Calculated properties

| formula | symmetry | system | theory | average volume per atom [A^3/atom] |
|---|---|---|---|---|
| Y4Pd4AlBi | P4/m, no. 83 | -3% uniaxial strain along [100] | GGA-PBE | 22.2 |